Calculated properties

| formula | symmetry | system | theory | result |
|---|---|---|---|---|
| Li2CeN2 | P-3m1, trigonal | O dopant on a N site, 1 out of 12 | r²SCAN | ΔE_sub -3.3 eV |
| AlB2-type BaGa2 | P6/mmm, hexagonal | - | HSE06 | electronic density of states near the Fermi level (within about 0.4 eV) 0.435 states/eV per atom |